First-principles data

Formula & Space group & Functional & ρ [g/cm^3] & Formation energy with respect to competing phases [meV/atom] \\
\hline
Ba7Hf6Nb2O24 & R-3m & HSE06 & 7.66 & 10 \\
Li$_{16}$BaLa$_7$Al$_7$SiO$_{32}$ & I$\bar{4}$, no. 82 & HSE06 & 4.46 & 34 \\